First-principles data

| crystal | space group | system | theory | result |
|---|---|---|---|---|
| Ga3AlAs4 | Amm2 | - | PBE | longest Al bond length in the first coordination shell 2.484 Å |
| Sn2PtFeLa | I-4m2 | - | RPBE | DOS near E_F (about ±0.2 eV) 0.901 states/eV per atom; near-E_F spin polarization -46.33 %; maximum local spin moment 2.645 μ_B |
| Al2ScYO6 | I-42m | - | PBEsol | lowest optical-branch frequency at the BZ center (negative for an imaginary mode) -237.5 cm⁻¹ |
| Au2Bi5 | I4/mmm | at 8 GPa | PBE | lattice parameter a 3.576 Å; lattice constant c 27.21 Å; mass density 13.74 g/cm^3; ⟨d_NN⟩ 3.128 Å; Bi-site bond length averaged over the 12 nearest neighbours 3.349 Å |
| PtNiCo4Ru2 | P2/m | +3% biaxial strain in the (010) plane | LDA | magnetization M 0.90 Bohr magnetons per atom |
| WTaS2Se2 | P3m1 | - | PBE+D3(BJ) | DOS near E_F (about ±0.4 eV) 0.344 states/eV per atom |
| Al4PN3 | P-43m | - | PBE+D3(BJ) | theoretical bandgap 0.00 eV |
| ordered In0.5Ga0.5N | P-4m2 | - | PET-OMat-S (machine-learned potential) | volume 13.8 Å^3/atom |